DFT results

ordered PbS0.6Te0.4(11-20) surface (R-3m), thickness t = 4.3 Å
functional: GGA-PBEsol
surface formation energy: 0.25 J/m^2

Cs3BrI2 (P4/mmm)
functional: SevenNet-0+D3(BJ) (machine-learned potential)
E_form: -1.89 eV atom⁻¹

NaCu4Sb2 (R-3m), (11-20) surface, 10.7 Å film
functional: GGA-PBE
D(E) averaged from about 0.2 eV below to about 0.2 eV above EF: 0.396 states/eV per atom

orthorhombic antimony triselenide (Pnma), 2D sheet, 2L
functional: r2SCAN+D4
electron affinity: 4.23 eV
measured: Sb2Se3 (Pnma): electron affinity 4.15 eV

W2MoS3Se3 (Cm)
functional: MACE-MPA-0+D3(BJ) (machine-learned potential)
cell volume per atom: 19.0 Å³/atom

layered LCO (R-3m), neutral vacant O site, supercell size: 28 atoms
functional: HSEsol
calculated max. energy gap near EF: 2.673 eV
calculated energy gap between occupied and unoccupied states: 2.673 eV

SnCdTe2(11-20) surface (R-3m), thickness t = 6.5 Å
functional: SevenNet-0 (machine-learned potential)
surface formation energy: 0.23 J/m^2

orthorhombic zinc germanium nitride(100) surface, thickness t = 5.4 Å
functional: LDA
ionisation energy: 5.92 eV

SrCaPbTiO6 (I-4)
functional: HSE
remark: doubtful: it includes the strain energy of another functional's geometry
excess enthalpy over a mechanical mixture of I4/m Sr2PbTiO6 and I4/m Ca2PbTiO6: -0.096 meV/atom

WMoTe4 (P-3m1), neutral W-on-Te antisite (site 2 of 4), 36-atom cell, from the pure elements
functional: LDA
remark: doubtful: it includes the strain energy of another functional's geometry
formation energy E_f: 4.72 eV

Fe3CoNi2(110) surface (Pmmm), thickness t = 8.2 Å
functional: GGA-PBE
calculated E_gap: 0.00 eV

ordered Hf0.5Zr0.5Se3 (Pm), 2D sheet, 1 layer thick
functional: PBE+D3(BJ)
remark: doubtful
ionisation energy: 5.16 eV

SiGeO4 (Pnc2), neutral Si-on-Ge antisite, 24-atom cell
functional: HSE06@PBE
calculated max. energy gap near EF: 5.404 eV
calculated energy gap between occupied and unoccupied states: 5.404 eV

HfZr2S6 (P-3m1), (11-20) surface, 9.3 Å film
functional: GGA-PBE
calculated E_gap: 0.49 eV

ScTe (scandium monotelluride) (P63/mmc)
functional: WC
D(E) averaged from about 0.4 eV below to about 0.4 eV above EF: 0.635 states/eV per atom

Fe3Ni2, (0001) thin film, parent-cubic {111} orientation, thickness of about 8 Å, with replacement of the outermost iron by tungsten
functional: GGA-PBE
work function: 3.71 eV

ScInO3 (R3c), (11-20) surface, 10.8 Å film
functional: BLYP
ionisation energy: 6.24 eV

wurtzite indium(III) nitride(11-20) surface (P63mc), thickness t = 3.5 Å
functional: GGA-PBE
electron affinity: 4.48 eV
measured: InN (P63mc): electron affinity 5.8 eV (approximate)

W2MoGe2Si4(100) surface (Fmm2), thickness t = 9.2 Å
functional: rev-vdW-DF2
D(E) averaged from about 0.2 eV below to about 0.2 eV above EF: 0.586 states/eV per atom

TaNbCP(11-20) surface (P-6m2), thickness t = 8.1 Å
functional: LDA
work function: 4.72 eV

Ga2AlSb3 (P3m1), neutral vacant Ga site (site 1 of 2), 24 atoms per supercell, pure elements as reference
functional: PBE+D4
remark: doubtful
formation energy E_f: 1.79 eV

Ga4Al2N5P (P3m1), Sn atom occupying an Al lattice site (next to 4 N), 1 out of 8
functional: r2SCAN+rVV10
substitution energy: 4.71 eV

PtNiGe2(100) surface (Pmn21), thickness t = 7.1 Å
functional: LDA
surface formation energy: 1.64 J/m^2

Sb (antimony), (11-20) thin film, approximately 11 Å thick, with Bi on the outermost Sb sites
functional: GGA-PBEsol
work function: 4.03 eV

fcc copper(110) surface, thickness t = 3.8 Å
functional: revPBE
remark: doubtful
D(E) averaged from about 0.2 eV below to about 0.2 eV above EF: 0.324 states/eV per atom

HfGeO4 (hafnium germanate) (Cmmm), (100) facet, thickness t = 6.6 Å
functional: GGA-PBE
calculated minimum direct band gap: 1.543 eV

BiSbTe3, neutral vacant Te site (next to 1 Bi and 2 Sb) in a sheet, supercell size: 20 atoms
functional: PW91
remark: doubtful
electron affinity: 4.35 eV

TaW3C4 (Pm-3m)
functional: PET-OMAD-S (machine-learned potential)
Hill-averaged shear modulus GH: 136.6 GPa
Hill-averaged Young's modulus: 362.9 GPa
max. Γ phonon freq. (computed cell): 616.2 cm^-1

Bi4AsTe4Cl (C2/m), 2D sheet, 2L
functional: PBE+D3(BJ)
mean NN distance: 3.022 angstrom
vertical distance between the top and bottom atoms: 17.14 angstrom
average spacing between neighboring layers: 9.863 angstrom

rock-salt AgCl (Fm-3m), (001) surface, 13.6 Å film
functional: HSE03
ionisation energy: 6.12 eV
measured: AgCl (Fm-3m): ionisation energy 6 eV (photoemission threshold)

D03 Fe3Co (Fm-3m)
functional: GGA-PBE
calculated E_gap: 0.00 eV

CaPtGa(010) surface (Pnma), thickness t = 8.8 Å
functional: LDA
remark: doubtful: it includes the strain energy of another functional's geometry
surface formation energy: 1.17 J/m^2